At the r2SCAN meta-GGA level, Li3OsO4 (Fdd2) shows a highest magnetic moment on any atom of 1.13 μB, a magnetization of 0.00 T and an energy of the lowest non-ferromagnetic order relative to the ferromagnetic state of -143 meV per magnetic atom.
At the optB86b-vdW level, AgAuCl2F2 (P2_1/c) shows a total magnetic moment per atom of 0.00 Bohr magnetons per atom.
At the r2SCAN meta-GGA level, ReTcCoP (I-4) shows a cell volume per atom of 12.5 Å^3/atom.
At the r2SCAN meta-GGA level, CsBaBr3 (Pnma) shows a mass density of 3.70 g cm⁻³, a formation energy ΔEcp relative to the most competing phases of 40 meV/atom and an atomization energy per atom of 3.65 eV/atom. As measured, CsBaBr3 (phase not stated) has a density of 3.8 g/cm³ (single crystal, Eu-doped).
According to r2SCAN+rVV10, Ba(OH)2·H2O (Pmc2_1) has a calculated minimum direct energy gap of 5.24 eV.
According to r2SCAN+rVV10, Fe2RhCl6 (Pnnm) has a maximal altermagnetic spin-splitting energy of 0.33 eV, a mean altermagnetic spin-splitting energy ⟨ΔE⟩ of 0.047 eV and an altermagnetic (AM) stabilisation energy ΔE = min(E_non-AM) − min(EAM) of 15.3 meV per magnetic atom.
At the r2SCAN meta-GGA level, KZr2Ge2Te2 (I4/mmm) shows a mass density of 5.95 g cm⁻³, a formation energy ΔEcp relative to the most competing phases of 28 meV/atom, an atomization energy per atom of 4.45 eV/atom and a density of states at the Fermi level of 0.32 per eV per atom.
According to r2SCAN+U, Fe5Nb2O12 (P1) (remark: the magnetic order is undecided) has a total magnetic moment per atom of 0.74 Bohr magnetons per atom.
At the r2SCAN meta-GGA level, EuNi2P2 (I4/mmm) shows a mass density of 7.52 g cm⁻³, an atomization energy per atom of 4.62 eV/atom and a density of states at the Fermi level of 0.62 per eV per atom. Experiment gives it a density of 7.49 g/cm³ (ThCr2Si2 type, X-ray density, X-ray diffraction).
At the HSEsol level, BaHgO2 (P6_3/mmc) shows a calculated band gap Eg of 3.92 eV.
According to HSE06 hybrid DFT, Tl2Hg3Se3S (C2) has a calculated minimum direct energy gap of 2.07 eV.
According to r2SCAN meta-GGA, Ni3V3S8 (Cm) has a formation energy per atom of -0.86 eV/atom.
At the HSE06 hybrid DFT level, Li4GeO4 (P-42_1c) shows a calculated band gap Eg of 5.90 eV.
According to a study of an altermagnet's splitting in HSE06 (with r2SCAN's k-mesh correction), LiOsO2(OH)2 (Fdd2) has a HSE06-calculated average altermagnetic (AM) splitting of opposite-spin bands of 0.082 eV.
According to PBEsol against the same mixture, LaCuBi2 (P4/nmm) (compare: mixture) has a PBEsol decomposition energy ΔE_decomp (compound minus competing-phase mixture) of -50 meV/atom.
At the HSE06 hybrid DFT level, kesterite Cu2ZnSnS4 shows a calculated band gap Eg of 1.31 eV.